Computed values

SrIr3O6 (No. 12) was studied in HSE, where its ρ equals 8.95 g cm⁻³ and its energy relative to competing phases equals 59 meV atom⁻¹. Within r2SCAN+D4, Y5Cu2O4(OH)2Se2S2 (No. 166) is found to have a ρ of 4.93 g cm⁻³, an energy relative to competing phases of 99 meV atom⁻¹ and a total density of states (TDOS) at E_F of 0.22 per eV per atom. strontium nickelate (No. 61) was studied in r2SCAN+U, where its ρ equals 5.36 g cm⁻³ and its energy relative to competing phases equals -48 meV atom⁻¹. Within r²SCAN, CuTiTeO6 (C2) is found to have a ρ of 5.50 g cm⁻³, an energy relative to competing phases of 73 meV atom⁻¹ and a cohesive energy of 4.75 eV atom⁻¹.